Compound	Case	Method	Result
reactant complex of the gas-phase protolysis Ti(N(CH3)2)2Cl2 + CH3OH → Ti(N(CH3)2)2(CH3O)Cl + HCl	2S+1 = 1	ωB97X-D3(BJ)	Ti-Cl distance (bond that the reaction breaks) 2.30 Å; Ti-Cl Mayer bond order (bond that the reaction breaks) 0.94; H-O distance (bond that the reaction breaks) 0.97 Å; H-O Mayer bond order (bond that the reaction breaks) 0.93; Ti-O distance (bond that the reaction forms) 2.33 Å; Ti-O Mayer bond order (bond that the reaction forms) 0.26
gas-phase proton-transfer reaction Ti(NH<sub>2</sub>)<sub>2</sub>Cl<sub>2</sub> + NH<sub>3</sub> → Ti(NH<sub>2</sub>)<sub>3</sub>Cl + HCl	-	ωB97X-D3(BJ)	Ti-Cl distance (reacting bond in the first reactant) 2.21 Å; Ti-Cl Mayer bond order (reacting bond in the first reactant) 1.05; Hirshfeld charge on the Ti in the first reactant 0.51 e; H-N distance (reacting bond in the second reactant) 1.01 Å; H-N Mayer bond order (reacting bond in the second reactant) 1.00